First-principles data

## zinc-blende-type GaN alloyed with Sc at a cation fraction of 41.7%, stress-free, one quasi-random Ga28Sc20N48 cell
HSE06 on r2SCAN+rVV10 geometries results
remark: not checked against measurements
valence band top measured from that of the wurtzite phase, using anion alignment: -0.20 eV
shift of the conduction band minimum from its wurtzite-phase value, referenced to the anions: -0.27 eV

## reaction [TaO(OH)3(H2O)2] + C3H7NO2 ⇌ [Ta(C3H7NO2)(OH)5] + H2O in aqueous solution, ligand, in any protonation state: β-alaninate
DLPNO-CCSD(T)/CBS//B3LYP-D4 plus ωB97M-V/SMD solvation with no outer waters results
remark: not checked against measurements, and ωB97M-V/SMD's mean absolute error on binding constants is 8.1 log units
decimal logarithm of the equilibrium constant K at 25 °C: 0.6

## neutral Na atom interacting with a neutral Pt atom in vacuum, lowest electronic state found, spin-unrestricted
scalar-relativistic r2SCAN results
number of excess majority-spin electrons at a distance of 1.3 Å: 1
number of excess majority-spin electrons at a distance of 1.4 Å: 1
number of excess majority-spin electrons at a distance of 1.5 Å: 1
number of excess majority-spin electrons at a distance of 1.6 Å: 1
number of excess majority-spin electrons at a distance of 1.8 Å: 1
number of excess majority-spin electrons at a distance of 2 Å: 1

## aqueous conversion of [Zn(CH3S)(H2O)4]⁺ (distorted trigonal bipyramidal, singlet, ligand bound by 1 thiol S) to [Zn(CH3S)(H2O)3]⁺ (tetrahedral, singlet, ligand bound by 1 thiol S), balanced by liquid water; ligand, in any protonation state: methanethiolate
r2SCAN-D4/SMD//B3LYP-D4 with no outer waters results
remark: not checked against measurements
ΔG⦵ at 25 °C: -1.5 kJ mol⁻¹

## Pd8In2Se (P4/mmm), r2SCAN structure
r2SCAN + Boltzmann transport with a constant mean free path results
remark: not checked against measurements
transverse orbital magnetoresistance Δρ/ρ at Bλ = 100 T nm (averaged over three axes): 1.9 %
transverse orbital magnetoresistance Δρ/ρ at Bλ = 1000 T nm (averaged over three axes): 45 %
longitudinal orbital MR ratio [ρ(B) − ρ(0)]/ρ(0) at Bℓ = 100 T nm, three-axis mean: 0.69 %
longitudinal orbital MR ratio [ρ(B) − ρ(0)]/ρ(0) at Bℓ = 1000 T nm, three-axis mean: 16 %

## aqueous cleavage of the Si-O bond of Si(OPO(OH)2)(OSiH3)2-OSiH3 (a cluster model of SiO2) by HF2⁻, 3 further explicit waters, etchant at 1 mol/L, associative path
LC-ωPBE-D3(BJ)/SMD//B3LYP-D4 results
remark: this method missed its lab check; the change with temperature is unreliable
common logarithm of the transition-state theory (TST) rate per bond per second in 1 molar etchant at 80 °C: 7.9

## electron-induced heterolytic cleavage SiF3Cl → SiF2Cl⁺ + F⁻ in the gas phase
r2SCAN-D4//ωB97X-D3(BJ) results
remark: not checked against measurements
thermochemical reaction threshold ΔE(0 K): 12.13 eV

## loss of one H atom from adsorbed CH3C(C)CHC(CH2)CH2 to the Ru(10-15) surface, leaving CH3C(C)CC(CH2)CH2* and H*
RPBE//rev-vdW-DF2 results
intrinsic activation energy of the surface step, from the adsorbed reactant: 0.85 eV

## Y3PbC (Pm-3m), r2SCAN structure
LAK + Boltzmann transport with a constant mean free path results
remark: the same calculation in r2SCAN missed its lab check
single-band carrier concentration at 295 K from the absolute value of the mean RH: 0.808 ×10²² cm⁻³
carrier Hall mobility normalised to a mean free path of 1 nm at 295 K: 3.56 cm2/V·s

## amorphous Si3N4 with 4.3 NH2 and 4.3 NH per nm², reaction Ru(PhEt)(Et-chd) → Ru(PhEt)* + Et-chd (Ru(PhEt)(Et-chd) = (1-ethyl-1,4-cyclohexadiene)(ethylbenzene)ruthenium) at a full inhibitor layer of acetic acid (bound by AcOH + NH2* → C2H3O2* + NH3; 4.3 per nm²), 1.16 nm² cell
optB88-vdW//r2SCAN+rVV10 results
remark: not checked against measurements; a spectator ligand has slipped on or left its metal; its edge-sharing tetrahedra may be unusually reactive; one patch of a glass that a learned potential made; the separated products may be too high; the slab has a lower form
reaction energy including product desorption, relative to the separated reactants: 1.96 eV

## polar orthorhombic (Pca21) ZrO2 with Ge on 6.25% of the cation sites, (001) film at +1% biaxial strain, one quasi-random Zr30Ge2O64 cell, uniform polarization reversal with the polar and spacer layers swapping roles
r2SCAN+rVV10 results
remark: this method missed its lab check; real films switch at far lower fields
intrinsic coercive field from max. dE/dP along the path, forward switching: 5.2 MV/cm
Ec,int from the path's maximum slope, backward direction: 6.3 MV/cm

## SiCl4 on Si0.5Ge0.5(100) where every dimer has OH on its Si atom and H on its Ge atom, these alternating sides along the row, coverage 0.82 per nm², intact
r2SCAN+rVV10 results
remark: not checked against measurements; one random arrangement of the alloy
Ead (negative values indicate attraction to the surface): -0.36 eV

## gaseous HfCl(NH2)2, name: diamidochlorohafnium
ωB97M-V//ωB97X-D3(BJ) results
remark: not checked against measurements
VIE: 6.60 eV
adiabatic ionisation energy: 6.42 eV
vertical electron affinity (VEA): 0.39 eV
adiabatic electron affinity: 0.55 eV
anion VDE: 0.66 eV

## gas-phase dissociative ionization e⁻ + GeH2Me2 → GeHMe2 + H⁺ + 2 e⁻
r2SCAN-D4//ωB97X-D3(BJ) results
remark: not checked against measurements
thermochemical reaction threshold ΔE(0 K): 17.10 eV

## amorphous InGaZnO4, O atom (bonded to 2 In and 1 Ga; to 1 In and 2 Ga without the defect; 3.38 Å from the defect) at interstitial H (charge -1; as a hydroxyl; nearest metals Ga at 2.3 Å, In at 2.4 Å, Ga at 2.4 Å, Ga at 2.6 Å and In at 3.0 Å)
r²SCAN results
remark: such values missed their lab check; a learned potential made the glass; metals trap two of the electrons, and in HSE06 such forms are almost never as stable as charge +1; includes a lasting rearrangement of the glass; the sign means little, as η is near 1
NQCC C_Q for ¹⁷O: 5.18 MHz
quadrupole asymmetry parameter η: 0.91

## bare, unpassivated (001) surface of the monoclinic polymorph of HfO2, C atom (bonded to 3 H and C) of intact adsorbed acetic acid, coverage 0.95 per nm²
r2SCAN+rVV10 results
remark: the surface is metastable, as it has a lower form; at best metastable, as a reacted form is lower; a bond of the surface opens
length of the C–H bond: 1.09 angstrom
length of the C–C bond: 1.50 angstrom
height relative to the topmost heavy atom of the surface before adsorption: 2.3 angstrom

## amorphous In-Zn oxide (In:Zn = 1:3), Zn atom (bonded to 4 O; 3.51 Å from the defect) at interstitial H (charge -1; as H on metal; nearest metals Zn at 1.7 Å, Zn at 1.7 Å, In at 2.6 Å, Zn at 2.8 Å and Zn at 3.0 Å)
LAK on r2SCAN geometries results
remark: such values missed their lab check; a learned potential made the glass; usually not the lowest form at this charge; includes a lasting rearrangement of the glass
C_Q (e²qQ/h) of ⁶⁷Zn: 12.7 MHz

## fluorine adatom on graphene
rev-vdW-DF2 results
remark: not checked against measurements
adsorption energy referenced to the isolated gas-phase atom (negative if bound): -1.900 eV

## neutral Al atom interacting with a neutral V atom in vacuum, lowest electronic state found, relative to the separate atoms
scalar-relativistic ωB97M-V results
remark: not checked against measurements
interaction energy at a separation of 0.45 Å: 878.7 eV
interaction energy at a separation of 0.5 Å: 647.7 eV
interaction energy at a separation of 0.6 Å: 381.3 eV
interaction energy at a separation of 0.7 Å: 244.8 eV
interaction energy at a separation of 0.8 Å: 163.3 eV
interaction energy at a separation of 0.9 Å: 106.4 eV

## an isolated pair of neutral Hg and Tl atoms, lowest electronic state found, classical scattering by the repulsive part of the potential, by centre-of-mass energy
scalar-relativistic MP2 results
remark: not checked against measurements
transport cross section at 100 eV: 6.30 Å²
transport cross section at 300 eV: 4.19 Å²

## amorphous In-Ga-Zn oxide (In:Ga:Zn = 10:1:1), In atom (bonded to 6 O; 3.89 Å from the defect) at an O vacancy (charge +2; the missing O was bonded to 2 In and 1 Zn; nearest metals In at 2.1 Å, Zn at 2.2 Å, In at 2.6 Å, In at 3.3 Å and In at 3.4 Å)
r²SCAN results
remark: not checked against measurements; a learned potential made the glass; without the cell's charged background, about 0.2 eV higher per unit of positive charge; with the core hole its sign may differ
initial-state ΔBE(In 1s) vs. the In mean in the defect-free film: 0.28 eV
defect-induced initial-state shift in the In 1s binding energy of the same atom: 0.10 eV

## Ti-doped m-HfO2 (P21/c), 37.5 cat% Ti, stress-free, one quasi-random Hf20Ti12O64 cell
r²SCAN results
average clamped static dielectric constant: 24.2
lowest principal static dielectric constant at constant strain: 17.4
middle eigenvalue of the static dielectric tensor at fixed strain: 24.1
maximum principal value of the clamped static dielectric tensor (constant strain): 31.2

## wurtzite Al0.67Sc0.33N with Zn on 8.33% of the cation sites and Si on 8.33% of the cation sites, stress-free, one quasi-random Al24Sc16Si4Zn4N48 cell
PBEsol results
remark: the same calculation in r2SCAN+rVV10 missed its lab check
basal-plane high-frequency permittivity ε∞,11, 3 ∥ c: 5.60
ion-clamped dielectric constant parallel to c: 5.93

## Zr(NMe2)4 adsorbed on bare W(110), coverage 0.88 per nm², intact
r2SCAN+rVV10 results
remark: at best metastable, as a reacted form is lower in r2SCAN+rVV10
closest bonding distance of adsorbate N to surface W: 2.27 angstrom
largest Zr-N bond length change upon adsorption: 0.155 angstrom
largest C-H bond length change upon adsorption: 0.029 angstrom
largest C-N bond length change upon adsorption: 0.028 angstrom